formula, symmetry, method, energy of formation [eV per atom]
Ca2NiP, Amm2, r²SCAN, -0.76
Cm5Re2O12, C2/m, r²SCAN, -2.96
Ba2IrSnN, P4/mmm, r²SCAN+rVV10, -0.63
Cs5Au2O, Cmcm, r²SCAN, -0.56